Computed values

PBEsol predicts that Sc at the Σ5 (001) twist grain boundary in bcc Mo (one solute atom per 0.99 nm²) (remark: the same calculation in r2SCAN missed its lab check) has a segregation energy at the most stable site, relative to a substitutional site in bulk Mo (negative = favorable segregation) of -0.33 eV.
r²SCAN-D4/SMD//B3LYP-D4 with no outer waters gives the aqueous-phase ligand substitution [Cu(H2O)6]²⁺ + C5H10NO2S⁻ → [Cu(C5H10NO2S)(H2O)3]⁺ + 3 H2O (ligand, in any protonation state: L-methioninate) (remark: the same calculation in ωB97M-V/SMD missed its lab check; the method's mean absolute error on like measurements is 10.1 log units) a log10 of the complex formation constant at 25 °C of 22.5.
PBEsol on HSE06 geometries predicts that a Si-on-C antisite defect neighboring an O interstitial defect in 4H-SiC (space group P6_3mc, hexagonal) (4H polytype, charge -1, spin 1/2, on the hexagonal site of C, about Cs symmetry, nucleus: Si with 1 O at 1.82 Å, 3 C at 1.89 to 1.90 Å and 1 Si at 2.24 Å, 2.24 Å from the atom with the most spin) (remark: this charge is never the stable one; the isotropic part lacks core polarization) has a ²⁹Si a_iso of -47.8 MHz and a ²⁹Si dipolar hyperfine coupling T (A∥ = a_iso + 2T) of -18.5 MHz.
a collision-limit estimate on r²SCAN-D4//PBE0-D3(BJ) gives the gas-phase reaction [La(OMe)3]2 → 2 La(OMe)3 (remark: not checked against measurements) a log10(k∞,max/s⁻¹) at 200 °C of -2.6 and a log10(k∞,max/s⁻¹) at 300 °C of 1.2.
r2SCAN predicts that an H atom (neighbours Zn at 1.67 Å (which has 3 O), Zn at 1.70 Å (4 O); nearest O at 2.59 and 2.60 Å) at an O vacancy holding one H (charge -1; as H on metal; the missing O was bonded to 4 Zn; nearest metals Zn at 1.7 Å, Zn at 1.8 Å, Zn at 1.9 Å, Zn at 2.1 Å and Zn at 3.2 Å) in non-crystalline In-Zn oxide of metal composition In:Zn = 1:5 (remark: such values missed their lab check, which had only other elements; a learned potential made the glass; it may ionize in a larger cell; metals trap two of the electrons, and in HSE06 such forms are almost never as stable as charge +1) has a C_Q (e²qQ/h) of ²H of 0.082 MHz and a quadrupolar asymmetry of 0.05.
BEEF-vdW on rev-vdW-DF2 geometries predicts that an ordered monolayer of the phosphonic acid C6H7O3P (R-PO(OH)2 → RPO3H* + ½ H2, R = phenyl) on bare (110)-oriented copper surface (3.19 molecules per nm², 2 per cell) (remark: not checked against measurements; a thicker slab binds a little more weakly) has a reaction energy per molecule relative to the uncoated surface and gas-phase molecules (negative = favorable) of -1.65 eV.
harmonic transition-state theory on optB88-vdW//rev-vdW-DF2 predicts that the reaction Hf(CH3)(Cp)* → Hf(Cp)* + CH3* on Hf/N-terminated HfN(100) (remark: the same calculation in rev-vdW-DF2 missed its lab check on barriers) has a log10 of the forward rate coefficient in s⁻¹ at 200 °C of -0.3, a log10 of the forward rate coefficient in s⁻¹ at 300 °C of 2.0, a log10 of the forward rate coefficient in s⁻¹ at 400 °C of 3.6 and a log10(k_rev/s⁻¹) at 300 °C, per site at unit coverages of 7.5.
r²SCAN on r²SCAN+rVV10 geometries gives a Ru atom (in O3Ru; bonded to 3 O, and to Ge of the surface) of reacted RuO4 (split into O2Ru (on Ge and Si), O (on Ge and Si) and O (on Si)) on Cl-terminated Si0.5Ge0.5(100)-(2×1) (one Cl per dimer atom) (coverage 0.82 per nm²) (remark: one random arrangement of the alloy; other products may be lower; less sure, as electrons probably drifted into a level that the hole pulls down) a final-state Bader charge of Ru, including the core-hole charge of 0.82 e and an adsorbate Bader electron gain in the core-hole state (overstates charge transfer) of 0.86.
r2SCAN predicts that a Ga atom (with a share of the trapped electrons; neighbours O at 1.88, 1.89 and 1.93 Å; nearest metal Ga at 2.45 Å; 5.11 Å from the defect) at interstitial H (charge -1; as a hydroxyl; nearest metals Ga at 2.3 Å, Ga at 2.5 Å, Ga at 2.7 Å, Ga at 2.8 Å and Ga at 3.0 Å) in amorphous Ga2O3 (a-Ga2O3) (remark: a learned potential made the glass; metals trap two of the electrons; includes a lasting rearrangement of the glass) has a gain ΔN_s in sphere-integrated s-state occupation, referenced to the same atom in the defect-free system of 0.12.
r²SCAN+rVV10 gives polar orthorhombic (Pca21) ZrO2 with Sr on 6.25% of the cation sites and compensating vacancies on 3.12% of the O sites ((001) film at +2% biaxial strain, one quasi-random Zr30Sr2O62 cell, uniform polarization reversal with oxygen crossing the cation planes, through Pbcm) (remark: not checked against measurements) an energy barrier for polarization reversal of 124.6 meV per formula unit, an energy difference between the reversed and initial states at fixed dopant positions of 0.1 meV per formula unit and a half of the polarisation reversal 2P_s along the c-axis of 65.4 μC/cm2.
r2SCAN predicts that an added O atom (bonded to 1 Al at 1.70 Å and 1 Ti at 1.75 Å with an angle of 119°; 1.7 Å into the amorphous Al2O3 from the electrode's outer plane) at interstitial O (1.7 Å into the amorphous Al2O3 from the electrode's outer plane) in a stack of metal-insulator-metal stack (amorphous Al2O3, TiN(001) electrodes, O excess of 5.2 atoms/nm²) (remark: one small model of the interface; the stack has a lower, rebuilt form; includes a wider rearrangement of the stack; atoms move off their sites) has a Bader partial charge q of oxygen (ground state) of -1.30 e and an electron gain Δn at the core-hole site (bands within ~1 eV of E_F) of 0.00.
PBEsol at r²SCAN's lattice predicts that a Ge-for-Al substitution neighboring a N interstitial in wurtzite AlN (charge -2, Cs symmetry) has a nitrogen–germanium bond distance in the defect center of 1.778 Å.
RPBE on r²SCAN geometries gives a Re-for-Ta substitution in Ta5N6 (space group P6_3/mcm, hexagonal) (the lowest of the inequivalent sites) (remark: not checked against measurements) a solution energy of Re relative to bulk Re and bulk Ta of 2.69 eV.
HSE06 predicts that a Ca-for-Al substitution neighboring a H interstitial defect in alpha-Al2O3 (space group R-3c, rhombohedral) (charge -1, spin 1/2, about C1 symmetry, nucleus: O with 4 Al at 1.86 to 2.01 Å and 1 H at 2.01 Å, 2.01 Å from the atom with the most spin) (remark: this charge is never the stable one) has an oxygen-17 hyperfine interaction tensor eigenvalue closest to zero of -32.8 MHz, a principal component of A(¹⁷O) with the second-largest magnitude of -32.9 MHz, a ¹⁷O principal hyperfine coupling constant (largest in magnitude) of -62.8 MHz and a core correction A_1c to the ¹⁷O Fermi-contact hyperfine coupling of 7.39 MHz.
RPBE ΔSCF on r²SCAN+rVV10 geometries predicts that a surface Ti atom (bonded to 5 N, and to Ga of the adsorbate; 0.1 Å below the adsorbate-free surface's top heavy atom) beside the adsorbed product of the step GaEt3 → GaEt2* + Et* on clean TiN(100) (coverage 0.86 per nm²) (remark: its lab check passed, but had no case like this; the product may have lower forms) has an E_B(Ti 2p3/2) − E_B(substrate Ti 2p3/2) of -0.16 eV.
r²SCAN+rVV10 predicts that ZrO2 in the tetragonal P42/nmc phase with 3.12% silicon and 3.12% tin substitution on the cation sublattice (stress-free, one quasi-random Zr30SiSnO64 cell) has a Si effective coordination number of 4.0, an average first-shell bond length of Si of 1.675 Å, a Zr effective coordination number of 6.5, an average first-shell bond length of Zr of 2.144 Å, a Sn effective coordination number of 5.7 and an average first-shell bond length of Sn of 2.068 Å.
r²SCAN+rVV10 predicts that the reaction O-SiH2(NHtBu)* + O → O-SiH(NHtBu)* + OH (hydrogen abstraction by a radical; following O-H* + SiH2(NHtBu)2 → O-SiH2(NHtBu)* + tBuNH2; the grafted Si is bonded to one O of the surface) on (101)-oriented alpha-cristobalite SiO2 with a silanol number of 4.9 OH/nm2 (all single silanols) (1.63 nm² cell) has a post-step minus pre-step surface dipole moment per cell (outward positive, any released gas excluded) of -0.04 e Å.
HSE06 predicts that Nb on Hf's site next to S on O's site in monoclinic HfO2 (space group P21/c) (charge 0, spin 1/2, on the O site with 3 Hf at a mean 2.08 Å, about C1 symmetry, nucleus: Hf with 7 O at 2.04 to 2.23 Å, 3.49 Å from the atom with the most spin) has a net spin within the atom's Voronoi cell of 0.003 electrons and a d-orbital spin population in the atom's PAW sphere of 0.003 electrons.
binary-encounter-Bethe (BEB) theory on G0W0 levels//ωB97X-D3(BJ) predicts that gaseous Pb(OH)4 (name: tetrahydroxolead) (remark: not checked against measurements; too low, as an outer core shell is left out) has an electron-impact ionisation rate coefficient for Maxwellian electrons at kT = 2 eV of 1.4e-16 m³/s, an electron-impact ionisation rate coefficient for Maxwellian electrons at kT = 3 eV of 1.5e-15 m³/s, an electron-impact ionisation rate coefficient for Maxwellian electrons at kT = 5 eV of 1.2e-14 m³/s and an electron-impact ionisation rate coefficient for Maxwellian electrons at kT = 10 eV of 6.9e-14 m³/s.
DD-RSH-CAM predicts that a vanadium-for-Ti substitution in macedonite (PbTiO3) (remark: this method missed its lab check on levels) has a zero-phonon line for hole capture in charge state -1 of 2.16 eV, a lattice reorganization energy λ (h⁺ capture, initial q = -1) of 1.42 eV, an average phonon energy ⟨ħω⟩ for hole trapping at a defect of charge -1 of 76 meV, a lower-bound Huang-Rhys factor for capture of a hole by the defect with charge -1 of 18.5 and a ΔE_b (classical, nonradiative hole capture, q = -1) of 0.10 eV.
r²SCAN-D4//rev-vdW-DF2 predicts that the sublimation 1/4 Tl4(OtBu)4(s) → TlC4H9O(g) (molecular crystal, space group P-43n, 8 formula units per primitive cell) (remark: the same calculation in rev-vdW-DF2 missed its lab check on differences between like compounds) has a vibrationless sublimation energy Δ_subE at 0 K of 143.1 kJ mol⁻¹ and an approximate solid-to-gas enthalpy change at 298 K (static energy change − 2RT) of 138.1 kJ mol⁻¹.
r²SCAN with HSE06 band edges gives Ga on Zn's site in MgZn3Se4 (space group P-43m) (an ordered alloy, in the growth that favours it most, with chemical potentials relative to the elements of 0 eV for Ga and -0.32 eV for Zn) (remark: not checked against measurements) an E_form at the VBM (q = +1) of -1.32 eV, an E_form at the VBM (q = -1) of 3.85 eV and a ΔH_f (E_F = E_VBM + E_g/2) of -0.01 eV.
CCSD(T)//ωB97X-D3(BJ) gives the gas-phase protolysis HfHI3 + H2 → HfH2I2 + HI (remark: the same calculation in ωB97M-V missed its lab check on transition metals' reaction enthalpies) an enthalpy change of the reaction at 298 K of 193.2 kJ mol⁻¹.
rev-vdW-DF2 gives the band of the antisymmetric C-H stretch of CH3 bonded to two Ru (one mode per cell) at the reacting site after the step AlMe3 → AlMe2* + Me* on bare Ru(0001) (1.0 nm² cell) (remark: such values missed their lab check in r2SCAN+rVV10; the product may have lower forms) a harmonic wavenumber of 2958 cm⁻¹.